Within DFT (PBEsol), the Cu(Pt) defect (4-fold site) in Ga4ZnPt3Y2 (C222, orthorhombic) (1 in 9) is found to have a substitutional energy of 1.26 eV.

Within PET-OMAD-S (machine-learned potential), the Li(Ge) defect (site 4 of 4) in SnGe2Te3 (Cm, monoclinic) (1 in 12) is found to have a substitutional energy of -1.39 eV.

Within DFT (PBEsol), the Ag(Cu) defect in Bi3CuLa5 (P63/mcm, hexagonal) (1 in 4) is found to have a substitutional energy of -0.28 eV.

Within MACE-MPA-0 (machine-learned potential), the Au(Pd) defect in InPdTi6 (Pm-3, cubic) (1 in 4) is found to have a substitutional energy of -0.12 eV.